{"formula": "ScCo2P2", "sg": "I4/mmm", "xc": "r²SCAN", "ΔH_f [eV atom⁻¹]": -0.98}
{"formula": "HoIrPb", "sg": "P-62m", "xc": "r²SCAN", "ΔH_f [eV atom⁻¹]": -0.69}
{"formula": "Tl2CdO2", "sg": "R-3m", "xc": "r²SCAN", "ΔH_f [eV atom⁻¹]": -0.88}
{"formula": "Ac4Co3MoO12", "sg": "P2_1/c", "xc": "r2SCAN+U", "ΔH_f [eV atom⁻¹]": -2.71}